Calculated properties

We ran rev-vdW-DF2 on SiH2CH3 on Ru/Si-terminated CsCl-type RuSi(110) precovered with 14.4 Si atoms per square nanometre (A = 0.97 nm²) (remark: the surface itself rearranges) and found that its shortest bond from adsorbate Si to surface Si is 2.36 Å, its C-H bond length within the adsorbate is 1.10 Å, its C-Si bond length within the adsorbate is 1.89 Å and its Si-H bond length within the adsorbate is 1.50 Å. When Pt on Ge's site in rutile GeO2 (P42/mnm) (charge +1, spin 1/2, about D2h symmetry, nucleus: O with 1 Pt at 1.91 Å and 2 Ge at 1.92 Å, 1.91 Å from the atom with the most spin, mean of 2 alike) is calculated with HSE06, the isotropic ¹⁷O hyperfine coupling a is -15.6 MHz, the axial ¹⁷O hyperfine coupling b (A∥ = a + 2b) is -26.4 MHz, the net spin on the atom (in its Voronoi cell) is 0.152 electrons, the net s spin on the atom (in its PAW sphere) is 0.003 electrons and the net p spin on the atom (in its PAW sphere) is 0.129 electrons. We ran r2SCAN on a pair made of Cl incorporated on the Se sublattice and Cl incorporated on the Se sublattice in 2H-tungsten diselenide (2H polytype, at the measured lattice, charge 0, D3h symmetry, atom: one of the defect's two Cl, with 3 W as neighbours) (remark: the structure may be metastable in r2SCAN) and found that its single-atom (Einstein) wavenumber (stiffest axis, with all other atoms held) is 242 cm-1, its single-atom (Einstein) wavenumber (middle axis, with all other atoms held) is 209 cm-1 and its single-atom (Einstein) wavenumber (softest axis, with all other atoms held) is 206 cm-1. We ran r2SCAN+rVV10 on the removal of one surface atom as YBr3(g) on initially bare bixbyite Y2O3(111), after adsorbing 9.3 HBr per nm² (1.94 nm² cell) (remark: not checked against measurements; a rebuilt layer, which a real surface needn't reach; an upper bound) and found that its removal energy (at the easiest site found, with any ligands taken from the surface) is 2.72 eV. We ran HSE06-D3(BJ)//r2SCAN+rVV10 on the etch step (*Si)SiI3 + HI(g) → *SiH + SiI4(g) (HI breaking the last Si-Si back bond; once the site has reacted with 2 HI) on slab of Si(111) whose top-layer atoms are each capped with one H (in-plane cell area of 1.15 nm²) (remark: not checked against measurements) and found that its adsorption energy before reaction (negative if bound) is -0.36 eV and its reaction energy (from the separated reactants to the separated products, at the best site found) is -0.89 eV. When Ir incorporated on the Si sublattice in β-silicon nitride (charge 0, spin 1/2, about Cs symmetry, nucleus: N with 2 Si at 1.73 Å and 1 Ir at 2.03 Å, 2.03 Å from the atom with the most spin) is calculated with r2SCAN on HSE06 geometries, the quadrupole coupling eQVzz/h of ¹⁴N is -3.23 MHz and the net spin on the atom (in its Voronoi cell) is 0.055 electrons. We ran ωB97M-V//ωB97X-D3(BJ) on gaseous W(NH2)4Br and found that its ground-state spin multiplicity is 2. We ran r2SCAN on Ca_i in amorphous Zr2Al2O7 (q = +2, EF = Eg/2 above the VBM, average of the lowest-energy sites of all cells) (remark: not checked against measurements; a learned potential made the glass) and found that its solution energy (against bulk Ca) is -3.92 eV and its solution energy (against a free Ca atom) is -6.02 eV. When the gas-phase reaction SiH2(NEt2)2 + HF → SiH2F(NEt2) + HNEt2 is calculated with r2SCAN-D4//PBE0-D3(BJ) (remark: not checked against measurements; the reactants first form a complex; the barrier from the reactants' complex may be much higher), the activation enthalpy at 298 K (one step, from separated reactants) is -12.6 kJ/mol. We ran r2SCAN on HSE06 geometries on Sc incorporated on the Si sublattice in 3C-silicon carbide (#216) (3C polytype, charge 0, spin 1/2, about C3v symmetry, nucleus: Sc with 4 C at 2.10 to 2.17 Å, part of the defect, 2.17 Å from the atom with the most spin) (remark: transition-metal guests' couplings missed their lab check) and found that its isotropic ⁴⁵Sc hyperfine coupling a is 50.4 MHz and its axial ⁴⁵Sc hyperfine coupling b (A∥ = a + 2b) is 30.9 MHz. We ran ωB97X-D3(BJ) on gaseous MoH2Cl2 and found that its dipole moment is 0.39 D. We ran r2SCAN-D4//ωB97X-D3(BJ) on the gas-phase dissociative ionization e⁻ + NbCl4(OiPr) → NbCl4 + OiPr⁺ (rearranged) + 2 e⁻ (remark: not checked against measurements) and found that its thermochemical threshold energy at 0 K is 9.12 eV. When a substrate-free cubic CeO2 film (Fm-3m fluorite phase, (111) orientation, 6 cation layers) (1×2 cell, bare, 1 Hf_Ce per 102 Å² cell, dopants in the outermost cation layer) is calculated with LDA on r2SCAN+rVV10 geometries (remark: not checked against measurements), the solution energy (taking up monoclinic HfO2 and giving off fluorite CeO2) is 0.983 eV per Hf and the change on doping in the vacuum-level step (face near the dopants minus far face) is 0.03 eV. When the protonolysis channel of the gas-phase Sn(CH3)4 + CH3C(O)OH reaction leading to Sn(CH3C(O)O)(CH3)3 + CH4 is calculated with PBE0-D3(BJ)//ωB97X-D3(BJ) (remark: the same calculation in ωB97M-V missed its lab check on activation energies), the activation enthalpy at 298 K (from separated reactants, singlet path) is 93.5 kJ/mol. When the cleavage by HF2⁻ of the Si–N bond of Si(SiH3)2(NH2)–NHSiH3, a silicon-rich silicon nitride cluster, in aqueous medium (explicit solvation by 3 further H2O, 1 mol dm⁻³ etchant, by an associative mechanism) is calculated with r2SCAN-D4/SMD//B3LYP-D4 (remark: this method missed its lab check), the Gibbs energy of the fourth intermediate relative to the separated reactants (adduct, 25 °C) is 18.0 kJ/mol, the Gibbs energy of the fifth transition state relative to the separated reactants (Si-N breaks, 25 °C) is 20.2 kJ/mol and the Gibbs energy of the product complex relative to the separated reactants (25 °C) is -42.2 kJ/mol. When a single gas-phase pair of neutral Lu and Hg atoms (lowest state found, referenced to the free atoms) is calculated with scalar-relativistic r2SCAN (remark: not checked against measurements), the interaction energy (2.8 Å apart) is -0.320 eV. When S diffusion along the Σ17 (410)[001] symmetric tilt grain boundary in fcc Cu is calculated with PBEsol (remark: the same calculation in r2SCAN missed its lab check; may depend on the cell's width), the activation energy in the easiest direction minus the bulk's is -0.97 eV and the activation energy in the easiest direction minus the bulk's, plus the segregation energy is -1.91 eV. When a surface Si atom (bonded to 3 O and F, and to N of the adsorbate; 1.1 Å below the adsorbate-free surface's top heavy atom) beside intact adsorbed Hf(NEtMe)4 on α-cristobalite SiO2(101) with 4.9 F per nm² (coverage 0.61 per nm²) is calculated with PBEsol ΔSCF on r2SCAN+rVV10 geometries (remark: its lab check passed, but had no case like this), the core-level Si 2p3/2 binding energy (from the vacuum level of the adsorbate-free surface, calibrated to one measured line) is 109.01 eV and the core-level Si 2p3/2 binding-energy shift (relative to the substrate's own line) is -0.49 eV. When P-4m2 InAlP2 with 3.4×10²⁰ Zn atoms/cm³ occupying 3.12% of the Al positions (periodically doped ordered alloy, neutral impurities, r2SCAN cell parameters from before doping, excluding SOC) is calculated with LAK on r2SCAN geometries (remark: not checked against measurements), the number of free holes per dopant is 1. When thermal ALD of CoSi2 on Co/Si-terminated CoSi2(110) using CoCl2, SiCl4 and H2 in sequence (doses: 10 Pa for 2 s then 100 Pa for 10 s then 100 Pa for 10 s, with 5 s purges) is calculated with a mean-field microkinetic model on rev-vdW-DF2 (worse than guessing on published processes) (remark: this model missed its lab check; growth may be false or begin too cold, as the functionals may put it too far downhill; growth from the precursor alone may be false; some by-products' volatility is assumed; unlimited, CVD-like growth from an endless supply of gas, off the film's composition), the net Co growth per cycle (300 °C) is 1.3 atoms/nm², the net Si growth per cycle (300 °C) is 0.00 atoms/nm², the net Co growth per cycle (400 °C) is 15 atoms/nm² and the net Si growth per cycle (400 °C) is 0.00 atoms/nm². When a surface W atom (bonded to 10 W, and to F of the adsorbate; 0.1 Å above the adsorbate-free surface's top heavy atom) beside intact adsorbed HF on bare W(110) (coverage 0.88 per nm²) is calculated with RPBE ΔSCF on r2SCAN+rVV10 geometries (remark: its lab check passed, but had no case like this; at best metastable, as a reacted form is lower), the core-level W 4f7/2 binding energy (from the Fermi level, calibrated to one measured line) is 31.33 eV and the core-level W 4f7/2 binding-energy shift (relative to the substrate's own line) is -0.06 eV. We ran DD-r2SCAN on a pair made of S incorporated on the N sublattice and O incorporated on the N sublattice in wurtzite gallium nitride (#186) (overall spin moment 1 μB when the defect charge is +1, 0 μB when it is 0) (remark: one charge is never the lowest (negative U); the pair isn't bound at some charges; one vibration describes it poorly; such barriers missed their lab check, and real ones can be far lower) and found that its classical capture barrier from the configuration-coordinate curves (electron capture at charge +1) is 0.10 eV and its classical capture barrier from the configuration-coordinate curves (hole capture at charge 0) is 1.33 eV. When clean monoclinic ZrO2(001) substrate after NH2 adsorption (molecularly adsorbed at 0.93 per nm²) is calculated with RPBE-D3//r2SCAN+rVV10 (remark: not checked against measurements; the surface is metastable, as it has a lower form), the adsorption energy (negative if bound) is -1.41 eV. We ran r2SCAN on an ordered alloy formed by replacing 1 out of every 16 Mo atoms with Ge in molybdenum (Mo) (#229) (uncharged Mo15Ge ordered cell, symmetry Pm-3m) (remark: good to about 1 Å³) and found that its volume change per Ge atom (from the pure host) is -1.4 Å³. We ran B2GP-PLYP-D3(BJ)//ωB97X-D3(BJ) on the gas-phase dissociative ionization e⁻ + Ta(NMe2)4 → Ta(NMe2)3 + NMe2⁺ (rearranged) + 2 e⁻ (remark: not checked against measurements) and found that its thermochemical threshold energy at 0 K is 9.35 eV. We ran r2SCAN-D4/SMD//B3LYP-D4 on the aqueous oxidation of the Si-Si bond of SiH(SiH3)2-SiH3 (a cluster model of silicon) by H2O2 (2 further explicit waters, etchant at 1 mol/L, multistep oxidation) (remark: this method missed its lab check) and found that its Gibbs energy of the reactant complex relative to the separated reactants (25 °C) is 27.7 kJ/mol, its Gibbs energy of the first transition state relative to the separated reactants (Si-O forms, 25 °C) is 120.5 kJ/mol, its Gibbs energy of the intermediate relative to the separated reactants (with the bond whole, 25 °C) is 98.1 kJ/mol, its Gibbs energy of the second transition state relative to the separated reactants (Si-O forms, Si-Si breaks, O-O breaks and H transfer, 25 °C) is 91.3 kJ/mol and its Gibbs energy of the product complex relative to the separated reactants (25 °C) is -440.8 kJ/mol. When MoI2* → MoI* + I* on the Mo/Si-terminated (110) surface of tetragonal MoSi2 is calculated with harmonic transition-state theory on r2SCAN+rVV10//rev-vdW-DF2 (remark: the same calculation in rev-vdW-DF2 missed its lab check on barriers; the saddle has no imaginary mode on a rigid slab), the log10 of the forward rate constant in s⁻¹ (200 °C) is 2.8, the log10 of the forward rate constant in s⁻¹ (300 °C) is 4.5, the log10 of the forward rate constant in s⁻¹ (400 °C) is 5.7 and the log10 of the backward rate constant in s⁻¹ (300 °C, per site at unit coverages) is 10.9. We ran rev-vdW-DF2//r2SCAN+rVV10 on the reaction Sc* + CH3CN(g) → Sc(CH3CN)* at a top Sc atom (originally bonded to 5 F) on five-coordinate site of ScF3(100) (cell area 1.62 nm²) (remark: not checked against measurements; includes a rearrangement of the surface) and found that its reaction energy of the ligand's uptake is -1.39 eV. When the initially bare Cu2O(111) surface at HCl coverage of 14.5 nm⁻² (cell area 1.24 nm²) is calculated with HSE06//r2SCAN+rVV10 (remark: a rebuilt layer, which a real surface needn't reach), the highest occupied level of the slab's upper half (relative to vacuum) is -6.51 eV and the lowest unoccupied level of the slab's upper half (relative to vacuum) is -4.11 eV. We ran r2SCAN + harmonic transition-state theory on O vacancy near the amorphous Hf0.5Zr0.5O2/amorphous SiO2 interface (2.7 Å into the amorphous Hf0.5Zr0.5O2 from interface 1, total charge +1, reaction: H in the O vacancy → the vacancy + H on a nearby anion) (remark: one path at one site in one model; only H's modes are counted; no tunnelling; not checked against measurements) and found that its kinetic isotope effect on the forward rate, hydrogen over deuterium (at 125 °C) is 0.7, its kinetic isotope effect on the forward rate, hydrogen over deuterium (at 400 °C) is 1.0, its kinetic isotope effect on the reverse rate, hydrogen over deuterium (at 125 °C) is 1.6 and its kinetic isotope effect on the reverse rate, hydrogen over deuterium (at 400 °C) is 1.4. When gaseous BH2N(C(CH3)(NCH(CH3)2))(CH(CH3)2) (10 Pa in 100 Pa N2) is calculated with unimolecular rate theory on PBE0-D3(BJ) (remark: the same calculation in ωB97M-V missed its lab check on main-group rates; faster routes may be missing), the log10 of an upper bound on the total one-step unimolecular decomposition rate in s⁻¹ (400 °C) is -1.1. We ran r2SCAN ΔSCF on an O atom (neighbours Ga at 1.86 Å (which has 4 O), Ga at 1.87 Å (5 O), Ga at 2.09 Å (5 O)) in amorphous ternary oxide containing indium and gallium in a mole ratio of 1 to 5 (pristine, quenched model 3) (remark: not checked against measurements; a learned potential made the glass) and found that its core-level O 1s binding-energy shift (relative to its element's mean in the defect-free film) is -0.10 eV.